First-principles data

LAK on r2SCAN geometries gives a Zn atom (bonded to 4 O; 3.61 Å from the defect) at an O vacancy holding one H (charge -1; as H on metal; the missing O was bonded to 1 In, 1 Ga and 1 Zn; nearest metals In at 1.8 Å, Zn at 1.9 Å, Ga at 2.1 Å, In at 2.7 Å and In at 3.5 Å) in a-InGaZnO4 (remark: such values missed their lab check; a learned potential made the glass; it may ionize in a larger cell; metals trap two of the electrons, and in HSE06 such forms are almost never as stable as charge +1) a C_Q(⁶⁷Zn) of 20.4 MHz.

r2SCAN predicts that a Zn atom (bonded to 3 O; 2.57 Å from the defect) at interstitial H (charge -1; as a hydroxyl; nearest metals Zn at 2.4 Å, Zn at 2.4 Å, Zn at 2.6 Å, Zn at 2.6 Å and Zn at 3.3 Å) in amorphous Ga-Zn-O with Ga:Zn = 1:5 (remark: such values missed their lab check; a learned potential made the glass; it may ionize in a larger cell; metals trap two of the electrons, and in HSE06 such forms are almost never as stable as charge +1; includes a lasting rearrangement of the glass) has a C_Q(⁶⁷Zn) of 55.2 MHz and an electric-field-gradient (EFG) asymmetry η of 0.28.

HSE06 on r2SCAN geometries predicts that a Zn atom (bonded to 5 O at 1.98 to 2.20 Å) in amorphous mixed oxide of indium, gallium and zinc in the atomic proportions 2:1:1 (defect-free, quenched sample 4) (remark: such values missed their lab check; a learned potential made the glass) has a C_Q(⁶⁷Zn) of -20.0 MHz.

HSE06 on r2SCAN geometries predicts that a Zn atom (bonded to 5 O; 3.57 Å from the defect) at an O vacancy (charge 0; the missing O was bonded to 2 Ga and 1 Zn; nearest metals Ga at 1.3 Å, Ga at 1.3 Å, Zn at 3.0 Å, Zn at 3.0 Å and Zn at 3.5 Å) in amorphous In-Ga-Zn oxide (In:Ga:Zn = 1:3:6) (remark: such values missed their lab check; a learned potential made the glass; includes a lasting rearrangement of the glass) has a C_Q(⁶⁷Zn) of -25.8 MHz.

HSE06 on r2SCAN geometries predicts that a Zn atom (bonded to 4 O at 1.89 to 2.24 Å) in amorphous Ga-Zn oxide (Ga:Zn = 5:1) (defect-free, quenched sample 1) (remark: such values missed their lab check; a learned potential made the glass) has a C_Q(⁶⁷Zn) of 36.6 MHz.

r2SCAN with semicore states predicts that a Zn atom (bonded to 6 O at 2.07 to 2.43 Å) in amorphous mixed oxide of indium, gallium and zinc in the atomic proportions 3:1:2 (defect-free, quenched sample 6) (remark: such values missed their lab check; a learned potential made the glass) has a C_Q(⁶⁷Zn) of 17.5 MHz.

LAK on r2SCAN geometries predicts that a Zn atom (bonded to 4 O; 2.00 Å from the defect) at an O vacancy (charge +2; the missing O was bonded to 2 In, 1 Ga and 1 Zn; nearest metals Zn at 2.0 Å, In at 2.2 Å, Ga at 2.3 Å, In at 2.6 Å and Zn at 3.1 Å) in amorphous In-Ga-Zn oxide (In:Ga:Zn = 4:2:3) (remark: such values missed their lab check; a learned potential made the glass) has a C_Q(⁶⁷Zn) of 18.8 MHz.

LAK on r2SCAN geometries predicts that a Zn atom (bonded to 4 O at 1.96 to 2.01 Å) in amorphous mixed oxide of indium, gallium and zinc in the atomic proportions 2:1:3 (defect-free, quenched sample 1) (remark: such values missed their lab check; a learned potential made the glass) has a C_Q(⁶⁷Zn) of -10.7 MHz.

r2SCAN with semicore states gives a Zn atom (bonded to 4 O at 1.95 to 2.02 Å) in amorphous mixed oxide of indium, gallium and zinc in the atomic proportions 1:1:4 (defect-free, quenched sample 4) (remark: such values missed their lab check; a learned potential made the glass) a C_Q(⁶⁷Zn) of -20.0 MHz.

HSE06 on r2SCAN geometries gives a Zn atom (bonded to 4 O; 3.96 Å from the defect) at an O vacancy (charge +2; the missing O was bonded to 2 In and 1 Zn; nearest metals In at 2.1 Å, In at 2.4 Å, Zn at 2.7 Å, Ga at 3.1 Å and Zn at 3.4 Å) in amorphous mixed oxide of indium, gallium and zinc in the atomic proportions 2:1:2 (remark: such values missed their lab check; a learned potential made the glass) a C_Q(⁶⁷Zn) of -20.4 MHz.

r2SCAN gives a Zn atom (bonded to 3 O; to 4 O without the defect; 2.39 Å from the defect) at an O vacancy holding one H (charge +1; as H on metal; the missing O was bonded to 4 Zn; nearest metals Zn at 1.7 Å, Zn at 2.0 Å, Zn at 2.4 Å, Zn at 2.6 Å and Zn at 3.4 Å) in amorphous In-Zn-O with In:Zn = 1:3 (remark: such values missed their lab check; a learned potential made the glass; includes a lasting rearrangement of the glass) a C_Q(⁶⁷Zn) of 49.8 MHz and an electric-field-gradient (EFG) asymmetry η of 0.09.

r2SCAN predicts that a Zn atom (bonded to 4 O; to 5 O without the defect; 3.66 Å from the defect) at an O vacancy holding two H (charge +2; as one H on metal and a hydroxyl; the missing O was bonded to 1 In and 3 Zn; nearest metals Zn at 1.8 Å, In at 2.0 Å, Zn at 2.4 Å, Zn at 2.4 Å and In at 3.6 Å) in amorphous In-Ga-Zn oxide (In:Ga:Zn = 5:1:6) (remark: such values missed their lab check; a learned potential made the glass; includes a lasting rearrangement of the glass) has a C_Q(⁶⁷Zn) of -17.7 MHz and an electric-field-gradient (EFG) asymmetry η of 0.84.